First-principles data

[DFT-PBEsol] La2CdPtO6 in R-3, +2.4% [1-100] uniaxial strain, lateral dimensions fixed: energy relative to the unstrained structure = 4.776 meV atom⁻¹, applied uniaxial stress (σ > 0 for tension) = 4.916 GPa
[DFT-r2SCAN] ZnNi5 in Cmmm: E_form = -0.07 eV per atom
[DFT (LDA)] Li2CdGeSe2Te2 in Aem2 (remark: doubtful: it includes the strain energy of another functional's geometry): total energy with respect to the Fmm2-ordered phase = 84.06 meV atom⁻¹
[PET-OMat-S (machine-learned potential)] Ta9S8 in P1: volume per atom = 18.1 Å³ per atom